Simulation summary

rev-vdW-DF2 with HSE06 band edges run on hafnon (hafnium silicate), Au_Si defect, with the pure elements as reservoirs (remark: not converged with the cell's size; not checked against measurements) finished: E_form (EF at midgap) = 11.17 eV, lowest-formation-energy charge state at midgap = -1 e
r2SCAN+rVV10 with HSE06 band edges run on 2H-molybdenum diselenide, Te_Se defect, with the pure elements as reservoirs (remark: not checked against measurements) finished: E_form (EF at midgap) = 0.78 eV, lowest-formation-energy charge state at midgap = 0.00 e
rev-vdW-DF2 with HSE06 band edges run on InAlP₂ in P4̄m2, #115, Ca_In defect, with the pure elements as reservoirs (remark: not checked against measurements) finished: E_form (EF at midgap) = -0.46 eV, lowest-formation-energy charge state at midgap = -1 e
HSE run on InAl₃P₄ in P4̄3m, #215, B_P defect, an ordered alloy, with the pure elements as reservoirs (remark: not checked against measurements) finished: E_form (EF at midgap) = 3.79 eV, lowest-formation-energy charge state at midgap = -2 e, ΔEf(q = +1) with the Fermi energy at the VBM = 4.36 eV, ΔEf(q = 0) with the Fermi energy at the VBM = 4.42 eV, ΔEf(q = -1) with the Fermi energy at the VBM = 5.03 eV, ΔEf(q = -2) with the Fermi energy at the VBM = 6.19 eV